Calculated properties

| formula | symmetry | functional | mean phonon frequency (Y) [cm-1] | mean phonon frequency (Se) [cm-1] | mean phonon frequency (O) [cm-1] |
|---|---|---|---|---|---|
| rhombohedral Y6SeO12 | R-3, No. 148 | r2SCAN | 195 | 305 | 428 |